Calculated properties

VPt7 in I4/mmm, (100) surface, 3.9 Å film / HSE06 hybrid DFT / workfunction: 5.51 eV
(100) CsCaMnCl6 surface in C2, 3.5 Å slab / HSE12 (remark: doubtful: it includes the strain energy of another functional's geometry) / surface energy per unit area: 0.15 J/m2
(010) Cs2AuCuSe2 surface in C2/m, 10.8 Å slab / r2SCAN meta-GGA / surface energy per unit area: 0.27 J/m2
Pt3Al in P4/mbm, Mg_Al defect, site fraction 1/8 / GAM / density of states N(E) averaged over approximately E_F ± 0.4 eV: 0.615 states/eV per atom
Ba6RuPtPd8Au8 in P2 / HISS+SOC (remark: doubtful: it includes the strain energy of another functional's geometry) / formation energy referenced to the P2 phases of Ba3PtPd4Au4 and Ba3RuPd4Au4: -2.841 meV per atom
La4Zn4AlIn3 in Pm / DFT (PBEsol) / speed of sound (longitudinal, polycrystalline): 3.960 km/s / S-wave velocity of the polycrystalline material: 2.325 km/s / Θ_D (elastic): 266.6 K
Ta2TiC3 in P-3m1 / r2SCAN+SOC / density of states N(E) averaged over approximately E_F ± 0.4 eV: 0.297 states/eV per atom
TaMoCuAl8 in Cm, Cu_Al^{0} defect (next to 8 Al, 1 Mo and 3 Ta), periodic cell with 33 atoms / DFT-LDA / density of states N(E) averaged over approximately E_F ± 0.4 eV: 0.291 states/eV per atom